| crystal | space group | method | c<sub>V</sub>(298 K) [J/(g K)] |
|---|---|---|---|
| RbSr<sub>4</sub>B<sub>3</sub>O<sub>9</sub> | Ama2, no. 40 | DFT (r2SCAN) | 0.491 |